Calculated properties

1. intermetallic Sc2RuPt (space group #123): HSE06 lowest ω_opt(Γ) (< 0 if imaginary) 130.6 1/cm
2. strontium nickel silicide SrNi2Si2 (space group #139): PBEsol elastic constant C33 109.7 GPa, elastic constant C44 65.70 GPa, ħω_p (directional average) 5.352 eV, bare in-plane plasma frequency ωp,ab 5.404 eV, ωp ∥ c 5.247 eV, ρ × λ (directional average) 9.585 10⁻¹⁶ Ω m²